Simulation summary

1. the gas-phase oxidative addition PtCl2(CO) + H2S → PtH(SH)Cl2(CO): CCSD(T)//ωB97X-D3(BJ) (remark: the same calculation in ωB97M-V missed its lab check on activation energies; the saddle lies below the product; its basis overbinds saddles with such heavy atoms, so the barrier is probably too low) ΔH‡ (298 K, singlet path, vs. separated reactants) -30.2 kJ mol⁻¹
2. the gas-phase protolysis Pt(CH3)2(CO)2 + CH3CH2OH → Pt(CH3CH2O)(CH3)(CO)2 + CH4: PBE0-D3(BJ)//ωB97X-D3(BJ) (remark: the same calculation in ωB97M-V missed its lab check on activation energies) ΔH‡ (298 K, singlet path, vs. separated reactants) 151.4 kJ mol⁻¹
3. gas-phase reaction SiF3CH3 + HF → SiF4 + CH4: r2SCAN-D4//ωB97X-D3(BJ) (remark: the same calculation in ωB97M-V missed its lab check on activation energies) ΔH‡ (298 K, singlet path, vs. separated reactants) 122.9 kJ mol⁻¹
4. vapor-phase protonolysis of Al(N(CH3)2)3 with N2H4, yielding Al(N(CH3)2)2(NH2NH) + HN(CH3)2: PBE0-D3(BJ)//ωB97X-D3(BJ) (remark: the same calculation in ωB97M-V missed its lab check on activation energies; the saddle lies below the separated products; a lower saddle may exist) ΔH‡ (298 K, singlet path, vs. separated reactants) -35.9 kJ mol⁻¹
5. gas-phase protolysis Pt(CH3)(cod)(OH) + H2O → Pt(cod)(OH)2 + CH4, cod: 1,5-cyclooctadiene: PBE0-D3(BJ)//ωB97X-D3(BJ) (remark: the same calculation in ωB97M-V missed its lab check on activation energies) ΔH‡ (298 K, singlet path, vs. separated reactants) 155.4 kJ mol⁻¹
6. gas-phase reaction Sn(CH3)4 + HCOOH → Sn(HCOO)(CH3)3 + CH4: ωB97M-V//ωB97X-D3(BJ) (remark: this method missed its lab check on activation energies) ΔH‡ (298 K, singlet path, vs. separated reactants) 98.7 kJ mol⁻¹
7. protonolysis channel of the gas-phase Co(CH2CHCH2)(CO)3 + (CH3)2NNH2 reaction leading to Co(CH3N(CH3)NH)(CO)3 + CH3CHCH2: r2SCAN-D4//ωB97X-D3(BJ) (remark: the same calculation in ωB97M-V missed its lab check on activation energies) ΔH‡ (298 K, singlet path, vs. separated reactants) 74.3 kJ mol⁻¹
8. gas-phase reaction of MoO2Cl2 with CH3C(O)OH giving MoO2(CH3C(O)O)Cl and HCl: ωB97M-V//ωB97X-D3(BJ) (remark: this method missed its lab check on activation energies) ΔH‡ (298 K, singlet path, vs. separated reactants) 15.3 kJ mol⁻¹
9. gas-phase reaction WO2(NH2)Cl + NH3 → WO2(NH2)2 + HCl: ωB97M-V//ωB97X-D3(BJ) (remark: this method missed its lab check on activation energies) ΔH‡ (298 K, singlet path, vs. separated reactants) 53.9 kJ mol⁻¹
10. gas-phase reaction Al(CH3)2Cl + H2O2 → Al(CH3)(OOH)Cl + CH4: ωB97M-V//ωB97X-D3(BJ) (remark: this method missed its lab check on activation energies) ΔH‡ (298 K, singlet path, vs. separated reactants) -3.7 kJ mol⁻¹
11. gas-phase abstraction ScCp2Cl + CH3 → ScCp2 + CH3Cl: r2SCAN-D4//ωB97X-D3(BJ) (remark: the same calculation in ωB97M-V missed its lab check on activation energies; the saddle lies below the separated products) activation enthalpy at 298 K relative to the separated reactants on the doublet surface 86.4 kJ mol⁻¹
12. gas-phase reaction WBr2F3 + HF → WBrF4 + HBr: r2SCAN-D4//ωB97X-D3(BJ) (remark: the same calculation in ωB97M-V missed its lab check on activation energies; the saddle lies below the separated products; strong spin-orbit coupling is left out) activation enthalpy at 298 K relative to the separated reactants on the doublet surface -32.6 kJ mol⁻¹
13. gas-phase ligand exchange between SiF3CH3 and Al(CH3)3 to form SiF2(CH3)2 and Al(CH3)2F: CCSD(T)//ωB97X-D3(BJ) (remark: not checked against measurements) ΔH‡ (298 K, singlet path, vs. separated reactants) 56.0 kJ mol⁻¹
14. gas-phase oxidative addition Cu(acac) + N2H4 → Cu(acac)(NH2)2, acac: acetylacetonate: ωB97M-V//ωB97X-D3(BJ) (remark: this method missed its lab check on activation energies; spin-contaminated) ΔH‡ (298 K, singlet path, vs. separated reactants) 49.4 kJ mol⁻¹
15. gas-phase reaction Pt(CH3)2(CO)2 + N2H4 → Pt(NH2NH)(CH3)(CO)2 + CH4: ωB97M-V//ωB97X-D3(BJ) (remark: this method missed its lab check on activation energies) ΔH‡ (298 K, singlet path, vs. separated reactants) 176.7 kJ mol⁻¹
16. gas-phase ligand exchange Pt(acac)2 + AlI3 → Pt(acac)I + Al(acac)I2, acac: acetylacetonate: PBE0-D3(BJ)//ωB97X-D3(BJ) (remark: not checked against measurements; a far lower saddle may exist) ΔH‡ (298 K, singlet path, vs. separated reactants) -2.1 kJ mol⁻¹